{"compound": "Ca2Al3Sn", "space_group": "R-3m", "method": "r2SCAN, from the optical spectrum", "plasma frequency of the Drude term [eV]": 5.07}
{"compound": "3R-niobium disulphide", "system": "wavelength: 633, thickness: 10", "method": "r2SCAN, from the optical spectrum", "plasma frequency of the Drude term [eV]": 2.87}
{"compound": "L10-ordered MnGa", "method": "r2SCAN, from the optical spectrum", "plasma frequency of the Drude term [eV]": 3.72}
{"compound": "Ni3Ti-type TiPd3", "method": "r2SCAN, from the optical spectrum", "plasma frequency of the Drude term [eV]": 2.36}